First-principles data

compound, case, functional, remark, result
H2O2 adsorbate on a substrate-free WSe2 monolayer, "undissociated, 0.66 molecules/nm²", HSE06-D3//r2SCAN+rVV10, not checked against measurements, adsorption energy (negative if bound) -0.25 eV
HCl adsorbed on Ni/Si-terminated NiSi(111) precovered with 3.5 Cl per nm², 1.16 nm² cell, rev-vdW-DF2, this method missed its lab check on clean surfaces, adsorption energy (negative if bound) -0.27 eV; change in adsorption energy from the clean surface (positive if weaker) 0.01 eV